Calculated properties

r2SCAN+U run on Mg2NiO3 in P63/mmc finished: formation energy = -2.43 eV/atom
r2SCAN run on BiIrTe6 in R-3 finished: shear modulus = 16 GPa, Young's modulus = 40 GPa
LAK run on As3 Gd5 O5 Zn2 in No. 156 (remark: the magnetic order is undecided) finished: largest atomic moment = 7.02 μB, magnetisation = 0.30 T, lead of parallel spins over the best other order = -4 meV per magnetic atom
r2SCAN run on Cd1 In2 Mg1 in No. 123 finished: phonon-limited resistivity at 300 K along the best direction in r2SCAN = 7.28 μΩ cm, ratio of the highest to the lowest resistivity by direction in r2SCAN = 1.23, phonon-limited resistivity at 77 K by Ziman's formula in r2SCAN = 1.71 μΩ cm, rise of the phonon-limited resistivity with temperature at 300 K in r2SCAN = 0.342 % per K, Drude lifetime of the electrons at 300 K in r2SCAN = 6.9 fs, plasma energy in r2SCAN = 9.59 eV
r2SCAN run on Ca1 Co2 O4 in No. 11 finished: volume = 10.7 Å³/atom
r2SCAN+rVV10 run on trifluorosulfonium tetrafluoroborate in No. 36, (110) slab finished: surface energy = 0.18 J/m2
PBEsol run on B2 Ru3 Y1 in No. 191 finished: formation energy = -0.47 eV/atom
perturbation theory (r2SCAN) run on Ge1 Li3 Sb3 Te7 in No. 146, temperature: 600, bands: hse06, carriers: electrons, doping: 19 finished: electronic permittivity, as AMSET was given it = 20.4